First-principles data

Compound & Space group & System & Theory & min. optical phonon freq. at Γ (imag. as negative) [cm⁻¹] \\
\hline
2H graphite (C) & - & 2D form, 1 monolayer & rev-vdW-DF2 & 866.4 \\
Ga5P3As2 & R3m & - & MACE-MPA-0 (machine-learned potential) & 49.34 \\
rhombohedral Sr$_{2}$NF & R$\bar{3}$m & - & SevenNet-l3i5+D3(BJ) (machine-learned potential) & 89.79 \\
tetragonal IrRhNiAl$_{3}$ & P4mm & - & PET-OMat-S (machine-learned potential) & 99.31 \\